Calculated properties

Mo₂Nb₂S₅Se₃ [P3m1, no. 156], +2.4% isotropic strain within the (0001) plane by r²SCAN+D3(BJ) → lattice constant a 3.371 Å, lattice constant c 24.81 Å, density 5.271 g/cm³, mean distance to the nearest neighbour 2.498 Å, shortest distance from S to its first shell of neighbours 2.453 Å, longest distance from S to its first shell of neighbours 2.461 Å
AlScIn₂O₆ [I4/m, no. 87], pressure: 4 GPa by r2SCAN meta-GGA → lattice constant a 5.398 Å, lattice constant c 7.406 Å, density 6.119 g/cm³, mean distance to the nearest neighbour 1.941 Å, mean distance from the In site to its 4 nearest neighbours 2.245 Å